DFT results

According to TASK, an N dangling bond (backed by two Si and one Ga) with added H near the interface of Si3N4 on the polar faces of Al0.25Ga0.75N (1.1 Å into the amorphous Si3N4 from interface 1, the metal face, (0001), of Al0.25Ga0.75N against Si3N4) (remark: one site in one model; shallow levels aren't counted; a lower structure may be missing; the carrier is trapped on other atoms nearby) has a stable charge state q at E_F = E_V (Al0.25Ga0.75N) of 1 e and a stable charge state at the CBM of Al0.25Ga0.75N of 0.00 e.
At the HSE06 level, an H interstitial near where Al2O3 meets the (0001) face of Al0.25Ga0.75N (4.8 Å inside the amorphous Al2O3 from interface 1, where it meets the Ga face (0001) of Al0.25Ga0.75N, charge +1 geometry bonded to 1 O, charge -1 geometry bonded to 1 Al) (remark: one site in one model; shallow levels aren't counted) shows a stable charge state q at E_F = E_V (Al0.25Ga0.75N) of 1 e and a stable charge state at the CBM of Al0.25Ga0.75N of -1 e.
According to TASK, an N vacancy near the SiO2/Al0.25Ga0.75N interface, polar faces of Al0.25Ga0.75N (depth 1.3 Å in Al0.25Ga0.75N from interface 1 between metal-polar (0001) Al0.25Ga0.75N and SiO2) (remark: one site in one model; shallow levels aren't counted; the defect moves or rebonds away from this site) has a stable charge state q at E_F = E_V (Al0.25Ga0.75N) of 3 e.